DFT results

Calculations on Si: silicon with 1 N and 2 Si added, structure 2b1bec with PBEsol yield an E − E_start of 0.35 eV.